Simulation summary

ωB97M-V//ωB97X-D3(BJ) predicts that the gas-phase dissociation Te(tBu)Cl⁺ → TeCl⁺ + tBu (remark: not checked against measurements) has a fragmentation energy at 0 K of 2.95 eV.
r2SCAN+rVV10 predicts that the reaction O-H* + Al2Cl6 → O-Al2Cl5* + HCl (first ligand exchange) on hydroxylated α-Al2O3(0001), with 15.3 bridging OH per nm² (1.37 nm² cell) (remark: not checked against measurements; other bonds change too) has a net energy change from isolated reactants to isolated products of -2.03 eV, an E(adsorbed products before desorption) − E(separated reactants) of -2.72 eV and a desorption energy E_des of the gaseous product of 0.69 eV.
RPBE on rescaled r2SCAN geometries gives a free-standing 0.86 nm diameter [110] nanowire of Al3Ti [I4/mmm] (D022 structure, 20 atoms per repeat, as Al15Ti5) (remark: this method missed its lab check on elements' work functions) a workfunction ϕ of 3.89 eV.
HSE06 on r2SCAN geometries gives an O atom (bonded to 4 Ga at 1.92 to 2.29 Å) in amorphous form of Ga2O3 (defect-free, quenched sample 7) (remark: such values missed their lab check; a learned potential made the glass) a nuclear quadrupole coupling constant C_Q of ¹⁷O of 4.10 MHz.
HSE06 ΔSCF predicts that a Zn atom (bonded to 4 O at 1.95 to 2.07 Å; 1.3 Å from the defect's centre; 0.7 Å into the amorphous In3GaZn2O8 from the interface) at an In vacancy with added 2 H (charge +1; 1.5 Å into the amorphous In3GaZn2O8 from the interface) in a stack of amorphous Al2O3/amorphous In3GaZn2O8 heterostructure (remark: atoms' shifts narrowly missed their lab check; one small model of the interface; includes a wider rearrangement of the stack) has a zinc 2p binding energy minus its average over the interior of the amorphous In3GaZn2O8 lacking the defect of 1.01 eV.
PBEsol on r2SCAN+rVV10 geometries predicts that a BaTiO3/BaSnO3 superlattice (perovskite structure, (111) orientation) (3 and 1 cation planes in turn, stress-free, space group C2, pseudocubic axes a ≤ b ≤ c) (remark: this method missed its lab check) has an optical dielectric constant along the a axis of 5.88, an electronic dielectric constant ε∞ along b of 5.74 and an ε∞ along c of 5.74.
r2SCAN on a learned potential's geometries gives an extra N atom in amorphous TiN (mean over cells) (remark: exchange with the host's own atoms wasn't searched, and may be easier; a learned potential made the glass) a ⟨a⟩ along the easiest percolating path of 1.4 Å.
PBEsol on r2SCAN+rVV10 geometries predicts that a ferroelectric Pca2_1 Hf0.5Zr0.5O2(001) film sandwiched between W(110) electrodes under short-circuit conditions (8 cation planes thick, ordered alloy, bcc W strained to fit the film, abrupt single-domain model, polarization counted from cubic fluorite, with Ru in place of the metal of the electrode's first plane at its top interface, polarized toward the top interface) (remark: not checked against measurements; an electrode reconstructed) has an out-of-plane electric field in the film (negative when opposite to the polarization) of 4.7 MV/cm.
PBEsol predicts that an SnS-type monolayer of SiS (in a form with the cell's two metals shifted opposite ways, on the polar form's lattice) (remark: not checked against measurements; the gap closes away from the polar form, so it's sensitive to the k-mesh; the gap closes, so it's sensitive to the k-mesh) has an energy referenced to the polar state of 368.38 meV per 4-atom cell.
r2SCAN predicts that an O atom (bonded to 2 In and 1 Ga at 1.82 to 2.14 Å) in amorphous In-Ga-Zn oxide (In:Ga:Zn = 10:1:1) (defect-free, quenched sample 7) (remark: such values missed their lab check; a learned potential made the glass) has a nuclear quadrupole coupling constant C_Q of ¹⁷O of -5.11 MHz and an EFG asymmetry parameter η of 0.67.
LDA gives rs-GaN with 4.17 cation% Be and 4.17 cation% Zr (stress-free, one quasi-random Ga44Be2Zr2N48 cell) (remark: the same calculation in HSE06 missed its lab check) a computed band gap Eg (counting any defect levels) of 0.8 eV.
harmonic transition-state theory on rev-vdW-DF2 predicts that the reaction Ir(C2H4)2(Cp)* → Ir(cyclo[CCHCHCHCH])(C2H4)2* + H* on Ir(211) precovered with 1.6 (Cp) per nm² (1.82 nm² cell) (remark: this method missed its lab check on clean surfaces' barriers; an adsorbate's ring lies on the surface, and has nearly left its metal; may be too fast, as any rise to the separated fragments isn't counted) has a log10 k_fwd (s⁻¹) at 200 °C of 9.9, a log10 k_fwd (s⁻¹) at 300 °C of 10.5 and a log10 k_fwd (s⁻¹) at 400 °C of 10.9.